Compound & Space group & Case & Method & Result \\
\hline
PtLi5N2 & P2/m & - & r2SCAN & mass density 4.79 g/cm³; E_compound − E_competing phases 23 meV per atom; cohesive energy 3.35 eV per atom; total DOS at the Fermi energy 0.12 per eV per atom \\
MnSmSbO & P4/nmm & element: Mn & PBEsol+U+V & average Hubbard interaction ⟨U⟩ by the linear-response (LR) method 5.33 eV; mean extended Hubbard parameter V for metal–ligand pairs (linear response) 0.26 eV; d-projected weight at the valence-band maximum (VBM) within PBEsol+U+V 22 % \\